{"formula": "MgO", "sg": "Fm-3m", "case": "interstitial Co, in the lowest form on its migration path", "xc": "DFT-r2SCAN", "remark": "a rival form or path lies close; the supercell may bias an open shell's anisotropy; not checked against measurements", "triply degenerate eigenvalue of the elastic dipole tensor (q = +1, E_F = E_v, > 0 for dilatation of the crystal) [eV]": 23.6}